DFT (r2SCAN) predicts that hexagonal YCo3ZnB (space group P6/mmm, No. 191) has a main component V_zz of the EFG tensor at Co of 2.90 ×10²¹ V/m², a Co-site field-gradient asymmetry parameter of 0.67, a magnitude of C_Q(Co) of 29.5 MHz, a Co NQR frequency ν_NQR (highest line) of 6.02 MHz, a main component V_zz of the EFG tensor at Zn of -4.96 ×10²¹ V/m² and a Zn-site field-gradient asymmetry parameter of 0.00. DFT (r2SCAN) gives tetragonal Ni2CuB2 (space group P4/mbm, No. 127) an E_form of -0.13 eV atom⁻¹.